First-principles data

rev-vdW-DF2 gives a neutral Sn vacancy in BaMg6Sn2 [P4/mmm] (36-atom cell) a N(E) within ~0.4 eV of E_F of 0.368 states/eV per atom.
HSE06 gives the (100) surface of Fr2HgF2Cl2 [I4/mmm] (5.0 Å film) an average distance from each atom to its closest neighbor of 2.526 Å, a separation of the film's two opposite outermost atomic planes of 3.141 Å and a shortest nearest-neighbor distance of 2.369 Å.